Simulation summary

Formula & System & Method & Remark & Average high-frequency dielectric constant ε∞ \\
\hline
tetragonal polymorph of Hf0.5Zr0.5O2 (P42/nmc) & in-plane lattice fixed to the polar phase's (111) plane at -1% biaxial strain, most stable orientation of this phase, one Hf16Zr16O64 special quasirandom structure & DFT (r2SCAN) & not checked against measurements & 4.90 \\
monoclinic (P21/c) HfO2 with Y on 6.25% of the cation sites and Nb on 6.25% of the cation sites & stress-free, one quasi-random Hf28Y2Nb2O64 cell & DFT-PBEsol & not checked against measurements & 5.05 \\